Computed values

Q: What does r2SCAN give for the (100) surface of Ga5PAs4 (Imm2) (6.0 Å film)?
A: The electron affinity is 4.78 eV.

Task: estimate the r2SCAN+rVV10 result for a Te substitutional on As (TeAs) in a sheet of As1 P3 (sublattice concentration 1/12) (remark: doubtful).
Answer: electron affinity 4.34 eV